HSE06 gives the (100) surface of TiTaSb (I4/mmm) (6.0 Å film) a mean density of states in a window of roughly ±0.2 eV centred on E$_{F}$ of 0.642 states/eV per atom.